First-principles data

According to r2SCAN, Y substituting for Zr adjacent to F substituting for O in tetragonal ZrSiO4 (I41/amd, #141) (q = 0) (remark: such values missed their lab check, which had only other elements) has an initial-state shift in Zr 3d core-electron binding energy (ΔCEBE) from its perfect-crystal value, for a single atom 3.0 Å from the defect center of 0.22 eV.

At the r2SCAN level, Si substituting for Zr adjacent to Ge substituting for Zr in monoclinic ZrO2 (P21/c, #14) (q = -2) (remark: such values missed their lab check, which had only other elements) shows an initial-state shift in Zr 3d core-electron binding energy (ΔCEBE) from its perfect-crystal value, for a single atom 2.6 Å from the defect center of -0.28 eV, an initial-state shift in Zr 3d core-electron binding energy (ΔCEBE) from its perfect-crystal value, for a single atom 4.5 Å from the defect center of -0.48 eV and an initial-state shift in Zr 3d core-electron binding energy (ΔCEBE) from its perfect-crystal value, for a single atom 4.7 Å from the defect center of -0.15 eV.